A neutral H vacancy in CoC6N6H3 (P-31m) (32-atom cell) was studied in DFT (r2SCAN), where its average outward relaxation of the first-neighbor shell around the defect equals 0.107 angstrom and its largest host-atom relaxation distance equals 0.391 angstrom. ScSH(112̄0) (P6̄m2, #187) (film 3.5 angstroms in thickness) was studied in DFT (PBEsol), where its EA equals 5.52 eV. The (11-20) surface of SrGaSiH (P3m1) (8.3 Å film) was studied in LAK, where its calculated electronic band gap equals 0.78 eV. Mn₄CoNiAl₂ (P4̄m2, #115) was studied in PET-OMat-S (machine-learned potential), where its mean atomic volume equals 11.9 Å3/atom. Within DFT (r2SCAN), a neutral lanthanum-on-magnesium antisite in Mg₂LaCo₉ (C2/m, #12) (relative to the pure elements, supercell of 36 atoms) is found to have an E_form of 0.20 eV. The (010) surface of V3W2Mo3 (Immm) (8.7 Å film) was studied in hybrid DFT (HSE06), where its electronic DOS in a window of about ±0.2 eV centered on the Fermi energy equals 0.521 states/eV per atom. AgCu₃Ni₂Sn₂(112̄0) (R3̄m, #166) (film 4.3 angstroms in thickness) was studied in MACE-MPA-0 (machine-learned potential), where its surface formation energy equals 0.84 J/m2. CaCo₂N₂ (I4/mcm, #140) was studied in DFT (PBEsol), where its mean atomic volume equals 13.5 Å3/atom. Within N12, a hafnium substitutional on calcium in CaAgCu₄ (F4̄3m, #216) (1-in-4 replacement) is found to have an electronic DOS in a window of about ±0.4 eV centered on the Fermi energy of 0.449 states/eV per atom. Within MACE-MPA-0+D3(BJ) (machine-learned potential), a neutral aluminum-on-selenium antisite in CuAlSe₂ (copper aluminum selenide) (P4₂/m, #84) (relative to the pure elements, supercell of 32 atoms) is found to have an E_form of 2.19 eV. Within DFT (LDA), ZrMn₂B₂ (I4/mmm, #139) (remark: doubtful: it includes the strain energy of another functional's geometry) is found to have an E_f of -0.60 eV/atom. A neutral vacancy on the sulfur sublattice (site 2 of 6) in Cd₂Zn₅S₆Te (R3m, #160) (42-atom host supercell) was studied in hybrid DFT (HSE06), where its calculated largest E_g near the Fermi energy equals 0.849 eV and its calculated HOMO-LUMO gap equals 0.849 eV. Within hybrid DFT (HSE06), In₂AlN₃ (P3̄m1, #164) is found to have a calculated E_g (direct) of 2.303 eV. Within DFT (r2SCAN), a (100) thin film of Y₃Sc₇ (slab thickness ca. 8 Å, Miller indices {110} in the underlying cubic lattice, Zr substitution at the outermost Sc positions) is found to have a work function Φ of 3.10 eV. Within rMS-RPBEl, Si₂CGe(100) (C2, #5) (film 12.0 angstroms in thickness) is found to have a valence band maximum below the vacuum level of 4.88 eV. Within DFT (r2SCAN), Si substituting for Bi in In3Bi3Se8 (R-3m) (1 in 6) is found to have a substitution energy E_sub of 0.93 eV. The (100) surface of BaMn2PAs (I4mm) (3.8 Å film) was studied in DFT (PBEsol), where its net magnetic moment μ equals 1.11 μB/atom. MoPt(101) (P4/mmm, #123) (film 4.5 angstroms in thickness) was studied in PBEsol+DMFT, where its maximum long-time d-shell magnetic moment in the paramagnetic phase equals 0.208 μB, its maximum instantaneous local moment of a d shell equals 1.824 μB and its quasiparticle mass renormalization equals 1.132. Within DFT (r2SCAN), Li₂MgZnN₂(112̄0) (R3m, #160) (film 8.7 angstroms in thickness) is found to have a surface formation energy of 1.36 J/m2. Within PBEsol+SOC, an antimony substitutional on sulfur in Ba₂SH₂ (P3̄m1, #164) (1-in-6 replacement) (remark: doubtful: the moment doesn't fit the electron count, so bands are partly filled on this k-mesh) is found to have a net magnetic moment of the simulation cell (spin only) of 0.869 μB, a highest spin magnetic moment among all atomic sites of 0.214 μB and a largest magnitude of the atomic orbital moment μ_L of 0.096 μB. Within r²SCAN+SOC, BaMg₂Au (Cmcm, #63) is found to have an electronic DOS in a window of about ±0.2 eV centered on the Fermi energy of 0.535 states/eV per atom. The (010) surface of MgCdHgTe3 (Cm) (6.9 Å film) was studied in hybrid DFT (HSE06), where its calculated E_g (direct) equals 2.269 eV. CsAgSe₄(100) (P2₁2₁2₁, #19) (film 8.6 angstroms in thickness) was studied in DFT (PBEsol), where its surface formation energy equals 0.29 J/m2. A 2D sheet of VSnPt₂Se₈ (C2/m, #12) (2 ML) was studied in rVV10, where its ⟨d_NN⟩ equals 2.535 angstrom, its distance between the outermost atomic planes equals 8.834 angstrom and its average interlayer distance d equals 5.624 angstrom. A neutral W vacancy (site 1 of 3) in W3ReS2Se6 (Pm) (24-atom cell, from the pure elements) was studied in vdW-DF3-opt1 (remark: doubtful: it includes the strain energy of another functional's geometry), where its E_form equals 4.79 eV. A lutetium substitutional on strontium in BaSr₂S₃ (Immm, #71) (1-in-10 replacement) was studied in PET-OMAD-S (machine-learned potential), where its substitution energy E_sub equals 1.02 eV. A sheet of TiSn4S8Se2 (C2/m) (1 layer) was studied in r²SCAN+D3(BJ), where its valence band maximum below the vacuum level equals 6.38 eV. Within DFT (PBEsol), RbScHgBr₆ (P312, #149) is found to have a bulk modulus B of 13 GPa. Within BEEF-vdW, Ga substituting for Ge in Na2TiGeO5 (P4/nmm) (1 in 4) (remark: doubtful: it includes the strain energy of another functional's geometry) is found to have a substitution energy E_sub of 1.66 eV. SrCaSn(110) (F4̄3m, #216) (film 8.2 angstroms in thickness) was studied in PET-OMAD-S (machine-learned potential), where its surface formation energy equals 0.56 J/m2. A neutral vacancy on the indium sublattice (site 2 of 2) in InAlSb₂ (R3m, #160) (relative to the pure elements, supercell of 32 atoms) was studied in hybrid DFT (HSE06) (remark: doubtful: it includes the strain energy of another functional's geometry), where its E_form equals 3.06 eV. Mg substituting for Zr (7-fold site) in Zr5Te4 (I4/m) (1 in 15) was studied in DFT (r2SCAN), where its substitution energy E_sub equals 1.06 eV.